{"formula": "triclinic Sr8ZrTi6TeO24", "sg": "P1", "xc": "r2SCANh", "net moment [μB per atom]": 0.00}
{"formula": "monoclinic Sc2Rh3Al9", "sg": "C2/c", "xc": "r2SCAN", "net moment [μB per atom]": 0.00}
{"formula": "rhombohedral RbY2InSe4", "sg": "R-3m", "xc": "r2SCAN+rVV10", "net moment [μB per atom]": 0.00}
{"formula": "trigonal Nb2C (diniobium carbide)", "sg": "P-3m1", "xc": "r2SCAN", "net moment [μB per atom]": 0.00}
{"formula": "Ru3Ir", "sg": "P63/mmc", "xc": "r2SCAN", "net moment [μB per atom]": 0.00}
{"formula": "monoclinic CaYFeNbO6", "sg": "P21", "xc": "r2SCAN", "net moment [μB per atom]": 0.00}
{"formula": "hexagonal Zr6Sn3C4", "sg": "P63/mmc", "xc": "r2SCAN", "net moment [μB per atom]": 0.00}
{"formula": "Ga16AlSn7O39F", "sg": "Pm", "xc": "r2SCANh", "net moment [μB per atom]": 0.00}
{"formula": "triclinic Pr2Si2S7", "sg": "P-1", "xc": "r2SCAN", "remark": "4f moments left out", "net moment [μB per atom]": 0.00}
{"formula": "monoclinic ScV3O9", "sg": "C2/c", "xc": "r2SCAN", "net moment [μB per atom]": 0.00}
{"formula": "orthorhombic TiNbAl2", "sg": "Amm2", "xc": "r2SCAN", "net moment [μB per atom]": 0.00}
{"formula": "K3ScV2O8", "sg": "P-3m1", "xc": "r2SCAN", "net moment [μB per atom]": 0.00}
{"formula": "rhombohedral CaSn(BO3)2", "sg": "R-3", "xc": "r2SCAN", "net moment [μB per atom]": 0.00}
{"formula": "monoclinic Ti4GaAlC3", "sg": "P2/m", "xc": "r2SCAN", "net moment [μB per atom]": 0.00}
{"formula": "monoclinic Cs2In2Sb2As", "sg": "P21/c", "xc": "r2SCAN+rVV10", "net moment [μB per atom]": 0.00}
{"formula": "trigonal PtTe3", "sg": "P-3m1", "xc": "r2SCAN+rVV10", "net moment [μB per atom]": 0.00}
{"formula": "monoclinic La4Ga2AsN5", "sg": "C2/c", "xc": "r2SCAN+rVV10", "net moment [μB per atom]": 0.00}
{"formula": "rhombohedral PbLu6Bi9Te24", "sg": "R3m", "xc": "r2SCAN", "net moment [μB per atom]": 0.00}
{"formula": "rhombohedral KScHf3CN4", "sg": "R3m", "xc": "r2SCAN", "net moment [μB per atom]": 0.00}
{"formula": "triclinic Ag4AuRu3(SO4)8", "sg": "P-1", "xc": "HSE06", "net moment [μB per atom]": 0.06}
{"formula": "hexagonal ScTiSb", "sg": "P63/mmc", "xc": "r2SCAN+rVV10", "net moment [μB per atom]": 0.00}
{"formula": "Ag16AuB15O32", "sg": "P1", "xc": "r2SCANh", "net moment [μB per atom]": 0.00}
{"formula": "tetragonal Hf2Te3", "sg": "I-4m2", "xc": "rev-vdW-DF2", "net moment [μB per atom]": 0.00}
{"formula": "orthorhombic MgScReN4", "sg": "Pnma", "xc": "r2SCAN", "net moment [μB per atom]": 0.00}
{"formula": "rhombohedral Ti3CH2", "sg": "R3m", "xc": "r2SCAN", "net moment [μB per atom]": 0.00}
{"formula": "tetragonal Mn2FeOs2Ir", "sg": "P4/mmm", "xc": "r2SCAN", "net moment [μB per atom]": 0.00}
{"formula": "hexagonal YNb3O6", "sg": "P6322", "xc": "r2SCAN", "net moment [μB per atom]": 0.00}
{"formula": "tetragonal In2GaAs3", "sg": "I-4m2", "xc": "r2SCAN", "net moment [μB per atom]": 0.00}
{"formula": "NiTeO3", "sg": "P63", "xc": "r2SCANh", "net moment [μB per atom]": 0.00}
{"formula": "Cd8Zn23InNTe31", "sg": "P1", "xc": "HSEsol", "net moment [μB per atom]": 0.00}
{"formula": "TlMgF3", "sg": "Fd-3m", "xc": "r2SCAN", "net moment [μB per atom]": 0.00}
{"formula": "monoclinic Sr2Bi2O2Se3", "sg": "C2/m", "xc": "r2SCAN", "net moment [μB per atom]": 0.00}